Calculated properties

LAK on r2SCAN geometries predicts that 4H-SiC (P63mc) with Pb on 6.25% of the C sites (3.0×10²¹ cm⁻³) (periodic array of neutral dopants, site beside 4 Si (hexagonal), at the undoped r2SCAN lattice, site symmetry 3m, no spin-orbit coupling) (remark: not checked against measurements; the structure may be peculiar to so small a cell; another form is close in energy, and other methods may prefer it; the doped cell is a semimetal) has a calculated mean energy of the second-lowest Pb p level in the gap (above the valence band edge) of 2.84 eV, a calculated bottom of the second-lowest Pb p level in the gap (above the valence band edge) of 2.63 eV, a calculated top of the second-lowest Pb p level in the gap (above the valence band edge) of 3.06 eV, a filling of the second-lowest Pb p level in the gap of 14 % and a share on Pb of the second-lowest Pb p level in the gap of 37 %.